DFT results

PBEsol + Landauer transport gives the Mo/O/Mo sandwich with bcc (001) leads and an O coverage of 6.7 atoms/nm² (stack given from the bottom upwards, close-packed rows aligned) (remark: the same calculation in r2SCAN missed its lab check on sharp joins of pure metals; an idealized interface) a Sharvin-corrected specific resistance of 0.483 fΩ m², an average electron reflection coefficient of 38.1 % and a Landauer conductance per unit cross-sectional area of 0.7887 ×10¹⁵ S/m².
harmonic transition-state theory on optB88-vdW//rev-vdW-DF2 gives CH<sub>3</sub>N* dissociation to CH<sub>3</sub>* + N* at the (111) surface of iridium (remark: the same calculation in rev-vdW-DF2 missed its lab check on barriers) a base-10 logarithm of the forward reaction rate constant in s⁻¹ at 200 °C of -5.0, a base-10 logarithm of the forward reaction rate constant in s⁻¹ at 300 °C of -1.8, a base-10 logarithm of the forward reaction rate constant in s⁻¹ at 400 °C of 0.5 and a log10 of the reverse rate constant in s⁻¹ at 300 °C, per site at unit coverages of 0.0.